{"formula": "orthorhombic Zr2TiIr2RhIn3", "sg": "#38", "xc": "rMS-RPBEl", "remark": "doubtful: it includes the strain energy of another functional's geometry", "energy of mixing from Zr3Ir2RhIn3 and Ti3Ir2RhIn3 in the P-62m structure [meV/atom]": 12.62}